Simulation summary

C₈H₂₀N₆S₂ [Cc, #9] / r²SCAN+rVV10 / E above hull: 122 meV/atom / E_coh: 4.15 eV atom⁻¹ / density ρ: 1.36 g/cm^3